Simulation summary

Calculations on the fcc Cu(111) / 3 atomic planes of Ta-terminated rock-salt TaN(111) / hcp Ru(0001) junction (listed from the bottom up, matched at 13:9:12 surface cells, strained by up to 1.4%, each crystal's close-packed rows turned from the last one's by 14° then 30°) with RPBE (remark: the same calculation in r2SCAN missed its lab check; an idealized interface) yield a work of adhesion per unit area between the lower copper crystal and TaN of 3.29 J/m^2 and a work of adhesion W<sub>ad</sub> of the interface between TaN and the top Ru layer of 4.92 J/m^2.
Calculations on the coincidence interface of NiAl(110) with O-terminated α-quartz SiO2(0001) (domain-matched at 15:8 surface unit cells, 30° twist, SiO<sub>2</sub> carrying strains of 2.9% and 0.8%) with PBEsol (remark: the same calculation in r2SCAN missed its lab check; an idealized interface; a lower structure may exist; the partner has distorted; the bare oxygen-rich face may have a lower form) yield a work of adhesion (W<sub>adh</sub>) of 4.76 J/m^2.
With RPBE, we obtain for the coincidence interface of Rh(111) with O-terminated α-quartz SiO2(0001) (matched at 13:4 surface cells, rotated by 13.9°, SiO2 strained by -1.5% and -1.5%) (remark: the same calculation in r2SCAN missed its lab check; an idealized interface; the bare oxygen-rich face may have a lower form; the clean interface may be only metastable) a work of adhesion (W<sub>adh</sub>) of 2.58 J/m^2.
Calculations on the hcp Ru(0001) / 4 atomic planes of fcc Ir(111) / hcp Ru(0001) junction (stack given from the bottom up, maximum strain 0.4%, parallel close-packed rows) with PBEsol (remark: the same calculation in r2SCAN missed its lab check; an idealized interface) yield an Ir/upper Ru interface work of adhesion of 5.83 J/m^2.